| formula | symmetry | system | functional | remark | substitution energy [eV] |
|---|---|---|---|---|---|
| PtTaSSe₃ | P3m1 | As_Se (site 3 of 3), 1 in every 12 substituted | MS1 | doubtful: it includes the strain energy of another functional's geometry | 0.83 |